First-principles data

gaseous WHCl4 | ωB97X-D3(BJ) | net dipole moment: 1.07 D
2H-MoS2 in P63/mmc, Cr on Mo's site | HSE06 (remark: this method missed its lab check) | most positive stable charge state: 0.00 e | lowest stable net charge: -1 e